Task: estimate the r2SCAN+rVV10//rev-vdW-DF2 result for the reaction SiN(C(CH3)(NCH3))(CH3)* → Me-amd* + Si* on Ru(10-11) (Me-amd: N,N'-dimethylacetamidinate) (remark: not checked against measurements).
Answer: reaction energy with each species adsorbed separately -0.43 eV

Q: What does ωB97M-V//ωB97X-D3(BJ) give for gaseous Ge(O)Me (name: methyloxogermanium) (remark: not checked against measurements)?
A: The adiabatic ionisation potential (AIP) is 8.04 eV, the electron affinity at the fixed neutral geometry is 1.84 eV, the adiabatic electron affinity (EA_a) is 2.09 eV and the E(neutral) − E(anion) at the anion's equilibrium geometry is 2.15 eV.

Task: estimate the HSE06 hybrid DFT result for a Na_Hf center in monoclinic HfO2 (μ_tot(q = 0) = 1 μB, μ_tot(q = -1) = 0 μB, q = -1 in a metastable atomic configuration) (remark: the host also self-traps holes; such energies were too low in their lab check).
Answer: vertical emission energy for radiative capture of a hole by the defect in charge state -1 0.13 eV and vertical absorption energy for exciting a valence band electron to the defect at charge 0 3.31 eV

Q: What does HSE06 on r2SCAN geometries give for a Ga atom (neighbours O at 1.86, 1.86, 1.97 and 2.01 Å; nearest metal Ga at 2.66 Å; 1.8 Å from the defect) at an O vacancy holding one H (charge 0; as H on metal; the missing O was bonded to 3 Ga; nearest metals Ga at 1.2 Å, Ga at 1.8 Å, Ga at 2.5 Å, Ga at 3.1 Å and Ga at 3.2 Å) in amorphous form of Ga2O3 (remark: a learned potential made the glass; this form is never the stable one in HSE06)?
A: The atomic s spin population ρs in the PAW sphere is 0.022 electrons, the np↑ − np↓ within the atomic PAW sphere is 0.033 electrons and the d-projected spin population within the atomic PAW sphere is 0.022 electrons.

Q: What does HSE06 on r2SCAN geometries give for an O atom (bonded to 3 In; 2.87 Å from the defect) at an O vacancy holding one H (charge +1; as H on metal; the missing O was bonded to 3 In; nearest metals In at 1.8 Å, In at 2.2 Å, In at 2.3 Å, In at 3.2 Å and In at 3.6 Å) in amorphous oxide with a metal composition of In:Ga:Zn = 10:1:1 (remark: such values missed their lab check; a learned potential made the glass)?
A: The ¹⁷O quadrupolar coupling constant C_Q is 4.37 MHz.

Q: What does r2SCAN+rVV10 give for parallel-aligned 2L InSe under interlayer sliding from AbbA-BccB to AbbA-CaaC stacking (4 GPa pressure applied perpendicular to the layers, first letter is the lowest site, anion sites in capitals) (remark: this method missed its lab check)?
A: The width of a shear stacking boundary according to the Frenkel-Kontorova model is 1.96 nm.

Q: What does PBE0-D3(BJ)//ωB97X-D3(BJ) give for gaseous CuH2 (name: copper dihydride) (remark: not checked against measurements)?
A: The VIE is 9.85 eV and the E(neutral) − E(anion) at the anion's equilibrium geometry is 2.61 eV.

Task: estimate the r2SCAN+rVV10//rev-vdW-DF2 result for the elementary step SiFI2* → SiI2* + F* on the Si-terminated (011) surface of IrSi (axes b < a < c) (remark: not checked against measurements).
Answer: reaction energy with each species adsorbed separately -0.67 eV

Q: What does r2SCAN+rVV10 give for an anatase-type TiO2–SnO2 superlattice with (001) stacking (2 and 2 cation planes in turn, stress-free, space group Pmma, the ideal anatase cell's axes a ≤ b) (remark: this method missed its lab check)?
A: The soft-mode frequency ωs in the a direction is 115 cm-1, the wavenumber of the soft transverse optical phonon polarised along b is 42 cm-1, the frequency of the soft mode polarized along c is 404 cm-1, the relative contribution of the soft mode to the lattice dielectric constant along a is 0.70, the b-axis soft-mode contribution normalized to the b-axis ionic dielectric constant is 0.46 and the relative contribution of the soft mode to the lattice dielectric constant along c is 0.92.

Task: estimate the r2SCAN meta-GGA result for hydrogen interstitial (H_i) in a-InGaZnO4 quenched at a rate of 3 K/ps (average over samples, Fermi energy at the conduction band bottom, with respect to ½H2) (remark: a learned potential made the glass; the activation energy is too high, to judge by measurements).
Answer: E_f + Em (lowest formation energy, long-range migration barrier), q = +1 0.15 eV

Task: estimate the r2SCAN+rVV10 result for wz-GaN with a cation-site Sc concentration of 8.33% (unstressed, one Ga44Sc4N48 SQS, uniform polarity inversion across the flat-layer hexagonal state).
Answer: volume per cation site (TS) 22.47 Å³, lattice parameter ratio c/a of the transition-state structure 1.394 and calculated band gap Eg (at the transition state) 1.97 eV

Q: What does optB86b-vdW give for a bilayer of H-MoSTe (Te-Mo-S from the bottom) on MoSe2 in AbA BaB stacking (sites lettered from the bottom, anions in capitals, strained to a common lattice) (remark: not checked against measurements; sensitive to the choice of valence shells)?
A: The van der Waals gap (distance between facing atomic planes) is 3.316 Å.

Task: estimate the CCSD(T)-corrected RPA+rSE//r2SCAN+rVV10 result for HfCl4 adsorbed on a diamond (111) slab with each outermost C capped by one H (not dissociated, surface concentration 1.14E14 cm-2) (remark: not checked against measurements; the cluster correction is less sure than usual).
Answer: adsorption energy E_ads (negative = exothermic) -0.37 eV

Q: What does CCSD(T)//ωB97X-D3(BJ) give for the gas-phase dissociative ionization e⁻ + C3H8 → iPr + H⁺ + 2 e⁻ (parent molecule: propane)?
A: The Eth (thermochemical, 0 K) is 17.76 eV.

Q: What does ωB97M-V//ωB97X-D3(BJ) give for the gas-phase dissociation InH3(C2H4)⁺ (rearranged) → InH2(C2H4)⁺ + H (remark: not checked against measurements)?
A: The dissociation energy (T = 0 K) is 1.57 eV.

Task: estimate the PBE0-D3(BJ) result for the gas-phase reaction WCl5I → WCl5 + I.
Answer: interatomic distance from tungsten to the iodine atom of the leaving ligand in the reactant 2.664 Å, sum of Wiberg-Mayer bond orders to the leaving ligand 1.04, relaxed stretching force constant of the bond being broken 143 N/m, net charge on the dissociating ligand in the undissociated reactant from Bader analysis -0.25 e and bond snapping energy (electronic, unrelaxed fragments) 213 kJ mol⁻¹

Task: estimate the ωB97M-V//ωB97X-D3(BJ) result for the gas-phase ion-pair formation e⁻ + GaMe(iPr) → Ga(iPr)⁺ + CH3⁻ + e⁻ (remark: not checked against measurements).
Answer: Eth (thermochemical, 0 K) 8.41 eV

Q: What does r2SCAN meta-GGA give for one impact of a neutral 6.8 eV Xe atom on bare Pt(111) (incident at 45° from the normal, on a line that passes 1.61 Å from Pt at the top and 0.84 Å from Pt at the top, slab at 0 K, at the moment of the greatest force on the projectile) (remark: not checked against measurements; one trajectory, not a mean)?
A: The potential energy change ΔE_pot from the resting slab and far-off projectile is 2.27 eV.

Q: What does HISS give for a Si dangling bond (backed by two C and one N) near the interface of nitrided SiO2 on 4H-SiC(11-20) (0.6 Å into the 4H-SiC from interface 1, total charge +1, reaction: Si-H + H on an anion → bare Si + H2) (remark: one path at one site in one model; the same calculation in HSE06 missed its lab check)?
A: The energy of the initial state relative to the neutral dangling bond alone, H2 in the gas and a hole at the valence edge of 4H-SiC is -3.66 eV, the energy of the transition state relative to the neutral dangling bond alone, H2 in the gas and a hole at the valence edge of 4H-SiC is -1.35 eV and the energy of the final state relative to the neutral dangling bond alone, H2 in the gas and a hole at the valence edge of 4H-SiC is -1.84 eV.

Task: estimate the DFT (PBEsol) result for a single-layer SnS sheet with the SnS-type lattice (uniaxial strain ε = +2% (zigzag), other in-plane axis fixed, optimized from a polar initial guess) (remark: not checked against measurements; another form is lower than the polar one).
Answer: length of the armchair lattice vector 4.088 Å, lattice constant along the zigzag (ZZ) axis 4.126 Å, distance between the top and bottom atomic planes 2.78 Å, in-plane polar displacement of the cations along the armchair (AC) direction 0.170 Å, 2D polarisation P∥ parallel to the layer 150 pC/m and effective charge per metal atom averaged over the polar displacement 4.7 e

Q: What does r2SCAN meta-GGA give for tin solute at the Σ9 (114)[1-10] coincidence-site-lattice symmetric tilt boundary in bcc molybdenum (0.84 nm² per solute atom) (remark: only its sign was checked against measurements)?
A: The Rice-Wang change in work of separation per solute atom, solute at its most stable site on either fracture surface (negative if embrittling) is -1.73 eV and the Δ(2γ_int), solute at its most stable site on either fracture surface is -0.33 J/m^2.

Q: What does r2SCAN with semicore states give for an O atom (bonded to 2 In and 1 Ga at 1.85 to 2.12 Å) in amorphous In-Ga-Zn oxide (In:Ga:Zn = 2:2:1) (defect-free, quenched sample 6) (remark: such values missed their lab check; a learned potential made the glass)?
A: The ¹⁷O quadrupolar coupling constant C_Q is 4.43 MHz.

Q: What does harmonic transition-state theory on RPBE//rev-vdW-DF2 give for HCN* → CH* + N* on the Si-terminated Mo5Si3(110) surface?
A: The log10(k1/s⁻¹), forward step, T = 200 °C is 4.0, the log10(k1/s⁻¹), forward step, T = 300 °C is 5.6, the log10(k1/s⁻¹), forward step, T = 400 °C is 6.7, the log₁₀(k_−1/s⁻¹), reverse step, per site with θ = 1 for each reacting adsorbate, T = 300 °C is -1.1 and the log10 of the reactive sticking coefficient at 300 °C is -4.1.

Q: What does r2SCAN meta-GGA give for the bcc-W(110)/hcp-Ti(0001)/bcc-W(110) trilayer with 4 atomic layers of Ti (ordered bottom → top, 15:14:15 lateral supercell, strained ≤1.3%, close-packed directions in parallel) (remark: an idealized interface)?
A: The plane-to-plane distance from the lowest titanium layer to the tungsten layer directly beneath it is 2.29 Å and the W–Ti distance of closest approach between the Ti interlayer and the W beneath it is 2.68 Å.